LDA predicts that the (100) face of In<sub>2</sub>AlPSb<sub>2</sub> [I-4m2] (thickness t = 4.4 Å) (remark: doubtful: it includes the strain energy of another functional's geometry) has a specific surface energy of 0.54 J/m².